First-principles data

DD-r2SCANH gives a neutral Cs monovacancy (V$_{Cs}$) (8-fold site) in Cs$_{3}$CuF$_{6}$ (P-1, #2) (cell size N$_{atoms}$ = 30) a calculated largest energy gap near the Fermi level of 2.838 eV, a calculated energy gap between occupied and unoccupied states of 1.974 eV, a net spin magnetic moment per cell of 5 Bohr magnetons and a largest local spin magnetic moment μ$_{spin}$ of 1.440 Bohr magnetons.
r2SCAN gives a Ge dopant on a Si site (Ge$_{Si}$) in A15 Nb$_{3}$Si (1-in-8 replacement) a lattice constant a of 5.105 Å, a mean dopant-site bond length (CN = 12) of 2.880 Å and a relative change in mean atomic volume of 0.389 %.
PBEsol predicts that Ti4RhCo (P4/mmm) (remark: doubtful) has a largest local spin magnetic moment μ$_{spin}$ of 0.174 Bohr magnetons.
optB86b-vdW predicts that a Bi dopant on a Te site (Bi$_{Te}$) (site 1 of 2) in BaIn$_{2}$Te$_{4}$ (Cccm, #66) (1-in-16 replacement) has a calculated energy gap between occupied and unoccupied states of 0.168 eV.
HSE12s+SOC gives a (100)-cut slab of ZrMo$_{4}$ (roughly 7 Å in thickness, a {210} face of the cubic parent, outermost molybdenum substituted with niobium) a work function Φ of 4.21 eV.
r2SCAN+SOC predicts that a Cd dopant on a Ga site (Cd$_{Ga}$) in LaAuGa$_{2}$Al$_{4}$ (P4/mmm, #123) (1-in-8 replacement) has a density of states within about 0.4 eV of the Fermi energy of 0.216 states/eV per atom.
HSE06 gives Ni$_{3}$PtAg$_{5}$ (Imm2, #44) a calculated E$_{g}$ of 0.00 eV.
BLYP gives a Hf$_{2}$GaN(11-20) slab (R-3m, #166) (4.8 Å thick) (remark: doubtful: it includes the strain energy of another functional's geometry) a surface energy γ of 1.48 J/m².
r2SCAN+rVV10 predicts that MoRuNi (P2$_{1}$/m, #11) has a density of states within about 0.2 eV of the Fermi energy of 0.730 states/eV per atom.
TM gives an Al dopant on a Pt site (Al$_{Pt}$) (site 1 of 3) in Zr$_{3}$Pt$_{4}$ (R-3, #148) (1-in-16 replacement) a density of states within about 0.4 eV of the Fermi energy of 0.639 states/eV per atom.
MACE-MPA-0 (machine-learned potential) gives Nb$_{2}$VS$_{6}$ (P-31m, #162) (remark: doubtful: it includes the strain energy of another functional's geometry) a ΔE$_{mix}$ vs. P-3m1 VS$_{2}$ and P-3m1 NbS$_{2}$ of 3.878 meV/atom.
PBEsol gives In$_{2}$Al$_{2}$GaP$_{4}$As (Imm2, #44) a cell volume per atom of 22.7 Å³/atom.
r2SCAN+D3(BJ) predicts that a neutral La monovacancy (V$_{La}$) in LaHfNO$_{2}$ (I2$_{1}$2$_{1}$2$_{1}$, #24) (cell size N$_{atoms}$ = 30) has a net spin magnetic moment per cell of 3 Bohr magnetons and a largest local spin magnetic moment μ$_{spin}$ of 0.419 Bohr magnetons.
EAM (force field) predicts that NiCu$_{2}$Al (I-4m2, #119) has an elastic constant C$_{44}$ of 47.26 GPa, a Poisson's ratio (Hill) of 0.367, a v$_{L}$ (polycrystal) of 3.917 km s⁻¹, a shear sound speed (polycrystalline) of 1.793 km s⁻¹ and a Debye temperature (elastic) of 256.2 K.
r2SCAN predicts that SnSi$_{3}$ (P3m1, #156) has a lattice constant a of 4.026 Å and a lattice parameter c of 20.07 Å.
rMS-RPBEl predicts that a ScTiIrNi(110) slab (F-43m, #216) (4.4 Å thick) has a work function Φ of 3.45 eV.